Simulation summary

We ran PBEsol on Zn<sub>2</sub>BaCs<sub>2</sub>Se<sub>3</sub>S (space group Cm) (remark: doubtful) and found that its hole effective mass (harmonic mean over directions) is 0.714 m_0.